First-principles data

| Formula | Symmetry | Case | Theory | Remark | Result |
|---|---|---|---|---|---|
| InAlGa2O6 | R3 | - | PBE+D3 | doubtful: it includes the strain energy of another functional's geometry | energy of mixing ΔE_mix (reference states: InAl₃O₆ and InGa₃O₆, both in space group R3) 3.400 meV atom⁻¹ |
| Ni₃IrGe₂Si₂ | I4mm | neutral Ir antisite on the Ni site (IrNi) (next to 4 Ge and 2 Si), calculated in a cell of 32 atoms | GGA-PBE | - | mean density of states in a window of roughly ±0.4 eV centred on E_F 0.256 states/eV per atom |
| In2Ga2BAlAs6 | Cm | - | r²SCAN | - | theoretical bandgap energy 0.63 eV |
| PaSb₂ | - | (100) film, approx. thickness 9 Å, Pb instead of the outermost Sb | GGA-PBEsol | - | nearest-neighbor distance averaged over all atoms 3.067 Å; thickness excluding van der Waals radii 6.974 Å; distance from a substituted site to the nearest host atom in the film 3.098 Å |